DFT results

Task: estimate the HSE06 result for the boron 1s core state in chalcopyrite CuBSe₂ (I4̄2d).
Answer: electron binding energy with the valence band edge E_v taken as zero 189.59 eV

Q: What does r²SCAN give for triclinic Sr₂As₆O₁₁ (P1)?
A: The Kurtz–Perry effective second-harmonic generation coefficient d_KP is 1.92 pm/V, the d_max for E(2ω) ∥ E(ω) is 4.05 pm/V and the Miller's ratio is 0.100 pm/V.

Q: What does r2SCAN+rVV10 give for CuMg2InSe4 (Cm) (at 300 K)?
A: The phonon frequency at which cumulative κ_lat reaches 50% of the total is 32 cm^-1 and the phonon frequency at which cumulative κ_lat reaches 90% of the total is 84 cm^-1.

Q: What does r²SCAN give for triclinic BiInTa₂O₈ (P1̄)?
A: The square root of the per-axis mean-square displacement (MSD) of Bi at 0 K is 0.032 Å, the square root of the per-axis mean-square displacement (MSD) of In at 0 K is 0.033 Å, the square root of the per-axis mean-square displacement (MSD) of Ta at 0 K is 0.027 Å and the square root of the per-axis mean-square displacement (MSD) of O at 0 K is 0.056 Å.

Q: What does r2SCAN+rVV10 give for trigonal ScSiTe₃ (P3̄1m) (calculated at 600 K)?
A: The phonon thermal conductivity (κ_ph) is 2.4 W/(m K), the κ_lat without phonon-isotope scattering is 2.4 W/(m K), the phonon thermal conductivity for a grain size of 100 nm is 1.7 W/(m K), the lattice heat diffusivity is 1.8 mm²/s, the constant-volume heat capacity is 1.33 MJ/(m³ K) and the heat-capacity-weighted anharmonic linewidth-to-frequency ratio in percent is 2.7.

Task: estimate the r2SCAN+rVV10 result for trigonal ordered Ge₀.₅Si₀.₅As₀.₅P₀.₅ (P3m1) (calculated at 600 K).
Answer: phonon frequency below which 50% of the heat is carried for a grain size of 100 nm 86 cm^-1 and phonon frequency below which 90% of the heat is carried for a grain size of 100 nm 182 cm^-1

Task: estimate the r²SCAN result for CuBSeS (I212121).
Answer: frequency of the highest polar LO mode 654 cm^-1

Task: estimate the HSE06 + SOC result for Cu2CdSnTe4 (I-42m).
Answer: 300 K intrinsic carrier concentration 3.5e+14 cm⁻³, 600 K intrinsic carrier concentration 1.7e+17 cm⁻³ and 900 K intrinsic carrier concentration 1.8e+18 cm⁻³

Q: What does r²SCAN give for monoclinic rubidium chlorochromate (P2₁/c)?
A: The vibrational Helmholtz energy A_vib at 50 K is 58 meV per atom, the vibrational Helmholtz energy A_vib at 100 K is 53 meV per atom, the vibrational Helmholtz energy A_vib at 200 K is 32 meV per atom, the vibrational Helmholtz energy A_vib at 298 K is 4 meV per atom, the vibrational Helmholtz energy A_vib at 600 K is -122 meV per atom and the vibrational Helmholtz energy A_vib at 1000 K is -343 meV per atom.

Q: What does r²SCAN give for rhombohedral ZnInF₆ (R3̄) (calculated at 300 K)?
A: The heat-carrier mean free path (median) is 18 nm, the median group velocity of heat-carrying phonons is 2.8 km/s and the median relaxation time of heat-carrying phonons is 6.1 ps.

Task: estimate the r²SCAN result for TbCuB5O10 (Ibam) (at 300 K).
Answer: v_median of heat carriers along the axis of smallest κ 2.3 km/s and median relaxation time of heat-carrying phonons along the lowest-κ direction 8.5 ps

Q: What does r2SCAN+rVV10 give for MgCd4S5 (R3m) (at 300 K)?
A: The phonon thermal conductivity (κ_ph) is 8.0 W/(m K), the κ_lat without phonon-isotope scattering is 8.3 W/(m K), the phonon thermal conductivity for a grain size of 100 nm is 4.4 W/(m K), the lattice heat diffusivity is 5.2 mm²/s, the constant-volume heat capacity is 1.55 MJ/(m³ K) and the heat-capacity-weighted anharmonic linewidth-to-frequency ratio in percent is 1.0.

Q: What does r2SCAN+rVV10 give for monoclinic copper hydroxyfluoride (P2₁/c) (calculated at 300 K)?
A: The heat-carrier mean free path (median) is 30 nm, the median group velocity of heat-carrying phonons is 2.9 km/s and the median relaxation time of heat-carrying phonons is 8.9 ps.

Task: estimate the HSE06 + SOC result for Ca3Cu2Zn2As4 (P-3m1).
Answer: S (undoped, 300 K) 221 uV/K, S (undoped, 600 K) 127 uV/K and S (undoped, 900 K) 91 uV/K

Task: estimate the r²SCAN result for monoclinic calcium peroxide (C2/c).
Answer: highest phonon frequency ω_max 892 cm^-1, average phonon frequency 335 cm^-1, equivalent Debye temperature for the first phonon frequency moment 643 K, largest gap in the phonon spectrum 362 cm^-1, E_ZPE 62.3 meV per atom and heat capacity per unit mass at constant volume and 298 K 0.829 kJ/(kg K)

Task: estimate the r²SCAN result for YS2 (P21/c) (remark: without LO-TO splitting).
Answer: highest phonon wavenumber at q = 0 (without LO–TO splitting) 399 cm^-1